rhombohedral ordered Hf0.5Zr0.5As0.5P0.5 in R3m, rhombohedral, point defect N(i)⁰, 28 atoms per supercell, pure elements as reference by PBEsol (remark: doubtful: two programs disagree under PBEsol) → formation energy 0.55 eV